Computed values

- CoTa2 in I4/mcm: PBEsol+DMFT maximum long-time d-shell magnetic moment in the paramagnetic phase 0.088 μB, largest instantaneous d-shell moment m_inst 1.434 μB
- Cu3FeHf4 in Pmmm: rev-vdW-DF2 electronic density of states near the Fermi level (within about 0.4 eV) 0.857 states/eV per atom
- 2H-VSe2 in P63/mmc, neutral Se interstitial, 24-atom cell: DFT (r2SCAN) (remark: doubtful: the moment doesn't fit the electron count, so bands are partly filled on this k-mesh) M_tot per cell 4.857 μB, largest single-site spin moment (m_max) 1.046 μB
- NbMoPt4 in Pmmm: r2SCAN-L volume 16 Å3/atom